a (10-10) slab in vacuum with 6 cation layers cleaved from bulk wurtzite AlN (space group P6_3mc) (3×2 lateral cell (92 Å²), no adsorbates, 1 substitutional Y at Al sites, dopants in the subsurface cation layer) was studied in r2SCAN+rVV10 (remark: not checked against measurements), where its average ECN of Y equals 4.0, its mean Y bond distance equals 2.200 Å, its average net Bader charge per Y atom equals 1.96 e and its average change in host bond vectors far from the dopant sites equals 0.00 Å.
Within r2SCAN+rVV10, a substrate-free ZrO2 film with a thickness of 6 cation layers, cut parallel to the (010) plane of the polar Pca21 crystal (polar axis along c, 2×1 supercell, clean surfaces, 2 Y substituting for Zr in the second cation layer, 1 O vacancy, both per 54 Å² supercell) (remark: not checked against measurements; the doped film is only metastable) is found to have an average ECN of Y of 6.8, a mean Y bond distance of 2.284 Å, an average net Bader charge per Y atom of 2.24 e, a smallest yttrium–yttrium spacing of 5.09 Å, a d_min(Y–V_O) of 2.67 Å and an average change in host bond vectors far from the dopant sites of 0.06 Å.